Simulation summary

* interstitial H in amorphous In-Ga-Zn oxide (In:Ga:Zn = 2:1:1), mean over sites: HISS (remark: a learned potential made the glass; not checked against measurements; in r2SCAN it would probably ionise first at some sites) lowest Em for one H jump from metal to metal, charge -1 0.90 eV